First-principles data

Ta4Au (Fmmm) by MACE-MPA-0 (machine-learned potential) => Hill shear modulus 54.92 GPa, Young's modulus (Voigt–Reuss–Hill average) 150.9 GPa, isotropic Poisson ratio (VRH) 0.374, longitudinal sound velocity v_l (polycrystalline) 4.021 km s⁻¹, transverse elastic wave velocity in the polycrystal 1.806 km s⁻¹, Debye temperature derived from elastic moduli 230.7 K
BaCaHg2As2 (P-3m1) by HSE06 hybrid DFT => calculated band gap E_g 0.0 eV